Computed values

Compound, Symmetry, System, Functional, Remark, Result
trigonal HfNb2CN2, No. 164, -, MACE-MPA-0 (machine-learned potential), -, energy of formation -1.1 eV/atom
cubic BaTaO3, No. 221, -, r2SCAN meta-GGA, -, density of states within about 0.2 eV of the Fermi level 0.235 states/eV per atom
orthorhombic KAg2Cl3, No. 71, -, DFT (PBEsol), doubtful, hole mass (harmonic mean over directions) 0.865 m_e
hexagonal Al2NP, No. 187, -, optB88-vdW, doubtful: it relaxed to a cell whose proportions differ from the given one's by over 8%, mean electron mass 0.19 m_e
monoclinic zirconium(IV) chloride (ZrCl4), No. 13, -, rev-vdW-DF2, -, computed band gap 3.4 eV
orthorhombic GeSiO4, No. 20, -, PBE0, -, computed smallest direct gap 7.145 eV
rhombohedral Mg5Zn2O7, No. 166, uniaxially strained by -1.5% along [11-20], optB88-vdW, -, hole mass (harmonic mean over directions) 1.125 m_e
tetragonal EuFe2PAs, No. 107, uniaxially strained by -0.8% along [100], r2SCAN+rVV10, -, net moment 2.1 μB/atom
tetragonal GeAlAsSe, No. 123, -, DFT (PBE), -, energy of formation -0.2 eV/atom
WMoN2, P-6m2, P-6m2 order with 25% unlike pairs, DFT (PBE), -, density of states within about 0.4 eV of the Fermi level 0.574 states/eV per atom
Ge2SSe, -, nanosheet, DFT (PBEsol), -, ionization energy 4.4 eV
trigonal Zn2SeTe, No. 156, -, r2SCAN meta-GGA, -, lowest optical phonon at the zone centre (negative if imaginary) 47.98 cm⁻¹
monoclinic CrTiCN, No. 8, -, DFT (PBEsol), -, volume 9 Å³/atom
orthorhombic BaSnZr2O6, No. 25, -, MACE-MPA-0 (machine-learned potential), -, energy of formation -3.0 eV/atom
tetragonal La2BiF2Cl, No. 99, -, r2SCAN meta-GGA, -, mean electron mass 0.27 m_e
RuCo2NiSi8, Pmmm, +0.75% biaxial strain in the (001) plane, DFT (PBEsol), doubtful, energy relative to the unstrained cell 1.114 meV/atom